Simulation summary

According to optB88-vdW, the (110) surface of Pd2Au2Ag3 [C2/m] (11.0 Å film) has a D(E) averaged from about 0.2 eV below to about 0.2 eV above EF of 0.328 states/eV per atom.
At the PBEsol+SOC level, a substitutional La impurity at the Y site (La_Y) in yttrium palladium telluride YPd5Te [P4/mmm, no. 123] (1 of 4 replaced) shows a D(E) averaged from about 0.4 eV below to about 0.4 eV above EF of 0.367 states/eV per atom.
According to HSE06+D3, a two-dimensional structure of calcium iodide CaI2 [R-3m, no. 166] (4-layer slab) has a calculated band-gap energy of 4.82 eV. In experiments on bulk CaI2 (P-3m1), the band gap is 6.0 eV.
At the HSE06 level, a substitutional Zn impurity at the Al site (Zn_Al) in hafnium aluminum germanide Hf4AlGe7 [C2, no. 5] (1 of 4 replaced) shows a D(E) averaged from about 0.4 eV below to about 0.4 eV above EF of 0.186 states/eV per atom.
At the HSE06 level, HgZn2S2Se(11-20) surface [P3m1, no. 156] (4.0 Å thin film) shows an average nearest-neighbor distance of 2.323 Å, a film thickness (nucleus to nucleus) of 2.534 Å and a minimum nearest-neighbour distance of 2.258 Å.
At the r²SCAN+SOC level, V substituting for Ti in TiTa2Nb5 [I4/mmm] (1 in 4) (remark: doubtful: it includes the strain energy of another functional's geometry) shows an energy of substitution of 0.06 eV.
At the r2SCAN level, CaMg2Rh [Pnma] shows a unit-cell parameter a of 7.863 Å, a lattice parameter b of 7.800 Å, a lattice constant c of 5.689 Å, a ρ_calc of 3.647 g cm⁻³, an average nearest-neighbor distance of 2.773 Å and a minimum nearest-neighbour distance of 2.718 Å.
At the r2SCAN level, a neutral In antisite on the Rh site (In_Rh) in Mn-Rh-In compound MnRh2In [P4/mmm, no. 123] (-1% biaxial strain in the (001) plane, 32-atom supercell) shows a D(E) averaged from about 0.4 eV below to about 0.4 eV above EF of 0.329 states/eV per atom, a spin polarisation of the electronic states near the Fermi level of 31.16 %, a net spin magnetization integrated over the cell of 37 μ_B and a maximum local spin moment of 4.009 μ_B.